Simulation summary

compound; case; theory; remark; result
unsupported (1̄11) nanosheet comprising 6 cationic layers of m-ZrO₂ (P21/c); bare, doped with 1 La for Zr and 1 F for O per 44 Å² cell, dopants in the second cation layer; r2SCAN on r2SCAN+rVV10 geometries; not checked against measurements; "solution energy of La taking up hexagonal La₂O₃ and HF and giving off monoclinic ZrO₂ and H₂O -0.084 eV per La; dopant-induced shift in the vacuum-level step ΔE_vac (dopant side minus far side) 0.50 eV"
polar o-phase (Pca21) Hf₀.₅Zr₀.₅O₂ (111) film with 6 layers of metal ions and vacuum on both sides; polar axis c, Hf and Zr in alternate planes, with 1 × (OH⁻ added on the positive face and H⁺ added on the negative face), doped with 1 La for Hf and 1 interstitial H per 45 Å² cell, dopants in the middle layers; r2SCAN on r2SCAN+rVV10 geometries; not checked against measurements; solution energy relative to hexagonal La₂O₃, H₂O and monoclinic HfO₂ 0.475 eV per La
substrate-free HfO₂ film 6 cation layers thick, cut parallel to the (001) plane of the antipolar Pbca crystal; indexed on a 10.0 × 5.2 × 5.0 Å cell, bare, doped with 1 La for Hf and 1 interstitial H per 52 Å² cell, dopants in the outermost cation layer; r2SCAN+rVV10; not checked against measurements; "solution energy relative to hexagonal La₂O₃, H₂O and monoclinic HfO₂ -2.399 eV per La; dopant-induced shift in the vacuum-level step ΔE_vac (dopant side minus far side) -1.39 eV"